Computed values

bixbyite indium(III) oxide (Ia-3, No. 206), O–Si complex (O_i–Si_In), charge 0, spin 1/2, on the In site with 6 O at a mean 2.19 Å, about C1 symmetry, nucleus: In with 6 O at 2.09 to 2.29 Å, 2.25 Å from the atom with the most spin | r2SCAN on HSE06 geometries (remark: this charge is never the stable one) | quadrupole coupling eQVzz/h of ¹¹⁵In -157 MHz | net spin on the atom (in its Voronoi cell) -0.006 electrons
IGZO (P2/m, No. 10), F–Mg complex (F_i–Mg_Zn), Ga and Zn ordered in rows, charge 0, spin 1/2, about C1 symmetry, nucleus: In with 6 O at 2.16 to 2.23 Å, 5.09 Å from the atom with the most spin | DD-PBE0 on HSE06 geometries (remark: a lower, rearranged state exists) | quadrupole coupling eQVzz/h of ¹¹⁵In 193 MHz | net spin on the atom (in its Voronoi cell) -0.001 electrons